First-principles data

Formula & Symmetry & Case & Method & Remark & Lowest plasmon energy for the most conductive or the average polarisation [eV] \\
\hline
AlB2-type TaB2 & P6/mmm & - & r2SCAN, for the best-conducting or the mean polarisation & above a zero of ε1 at 3.72 eV that is too damped to count & 23.82 \\
hexagonal Sn$_{2}$FeLa$_{6}$ & P-62m, hexagonal & wavelength: 633, thickness: 10 & r2SCAN, for the best-conducting or the mean polarisation & above a zero of ε1 at 0.44 eV that is too damped to count & 11.99 \\
YCuSn2 & P4/nmm & - & r2SCAN, for the best-conducting or the mean polarisation & above a zero of ε1 at 2.59 eV that is too damped to count & 14.08 \\
ScHfPd6 & P4/mmm & - & r2SCAN, for the best-conducting or the mean polarisation & - & 0.84 \\
rhombohedral Bi$_{3}$CaO$_{6}$ & R-3, rhombohedral & - & r2SCAN, for the best-conducting or the mean polarisation & - & 1.72 \\
Co3Ga2Ge & Cmmm & - & r2SCAN, for the best-conducting or the mean polarisation & above a zero of ε1 at 1.38 eV that is too damped to count & 21.39 \\
Hf4CoGa & P4/mcc & - & r2SCAN, for the best-conducting or the mean polarisation & above a zero of ε1 at 2.31 eV that is too damped to count & 16.54 \\
orthorhombic In$_{3}$Sc$_{7}$ & Cmmm, orthorhombic & wavelength: 633, thickness: 10 & r2SCAN+rVV10, for the best-conducting or the mean polarisation & above a zero of ε1 at 0.59 eV that is too damped to count & 12.99 \\
MoRu3 & P63/mmc & - & r2SCAN, for the best-conducting or the mean polarisation & above a zero of ε1 at 1.58 eV that is too damped to count & 10.97 \\
orthorhombic TaTiSi & Fddd, orthorhombic & - & r2SCAN, for the best-conducting or the mean polarisation & above a zero of ε1 at 1.14 eV that is too damped to count & 20.29 \\
trigonal Sn$_{2}$CuSb$_{3}$ & P3m1, trigonal & - & r2SCAN+rVV10, for the best-conducting or the mean polarisation & - & 14.49 \\
hexagonal SnZnPr & P6$_{3}$/mmc, hexagonal & - & r2SCAN, for the best-conducting or the mean polarisation & above a zero of ε1 at 0.44 eV that is too damped to count & 13.01 \\
orthorhombic Nd$_{4}$AsTe$_{3}$ & Cmmm, orthorhombic & wavelength: 800, thickness: 10 & PBEsol, for the best-conducting or the mean polarisation & above a zero of ε1 at 1.66 eV that is too damped to count & 15.14 \\
ZrNb3C4 & R-3m & wavelength: 633, thickness: 10 & r2SCAN, for the best-conducting or the mean polarisation & above a zero of ε1 at 2.03 eV that is too damped to count & 17.90 \\
TlHo5Te4 & I4/m & - & r2SCAN, for the best-conducting or the mean polarisation & above a zero of ε1 at 1.05 eV that is too damped to count & 16.04 \\
orthorhombic ThGe$_{2}$ & Cmcm, orthorhombic & - & r2SCAN, for the best-conducting or the mean polarisation & above a zero of ε1 at 2.50 eV that is too damped to count & 15.33 \\